Computed values

Q: What does PBEsol on HSE06 geometries give for Mg at the Ga position adjacent to In at the Ga position in wurtzite GaN (P63mc) (charge 0, spin 1/2, about C1 symmetry, nucleus: Mg with 4 N at 2.03 to 2.05 Å, part of the defect, 2.05 Å from the atom with the most spin) (remark: may not be the lowest state of this charge; the cell is far too small for this state; not a gapped ground state in this method; sensitive to the k-mesh; the isotropic part lacks core polarization)?
A: The A_iso(²⁵Mg) is 1.13 MHz and the ²⁵Mg axial hyperfine parameter b (A∥ = a + 2b) is -0.15 MHz.

Q: What does HSE06 give for N at a substitutional site adjacent to Mg at a substitutional site in diamond (C) (charge +1, spin 1, about C3v symmetry, nucleus: Mg with 1 N at 1.80 Å and 11 C at 1.87 to 2.55 Å, part of the defect, 1.87 Å from the atom with the most spin) (remark: the isotropic part lacks core polarization)?
A: The A_iso(²⁵Mg) is 14.9 MHz and the ²⁵Mg axial hyperfine parameter b (A∥ = a + 2b) is 3.70 MHz.

Q: What does DD-PBE0 on HSE06 geometries give for Hg on Mg's site in MgO (Fm-3m) (charge +1, spin 1/2, about D4h symmetry, nucleus: Mg with 6 O at 2.05 to 2.10 Å, 4.26 Å from the atom with the most spin, mean of 4 alike) (remark: the isotropic part lacks core polarization)?
A: The A_iso(²⁵Mg) is -0.79 MHz and the ²⁵Mg axial hyperfine parameter b (A∥ = a + 2b) is -0.47 MHz.

Task: estimate the PBEsol on HSE06 geometries result for Mg at the Ga position adjacent to Fe at the Ga position in β-Ga2O3 (charge -1, spin 5/2, on the Ga site with 6 O at a mean 2.00 Å and the Ga site with 6 O at a mean 2.00 Å, about C1 symmetry, nucleus: Mg with 6 O at 2.00 to 2.14 Å, part of the defect, 3.01 Å from the atom with the most spin) (remark: the isotropic part lacks core polarization).
Answer: A_iso(²⁵Mg) -0.44 MHz and ²⁵Mg axial hyperfine parameter b (A∥ = a + 2b) -0.18 MHz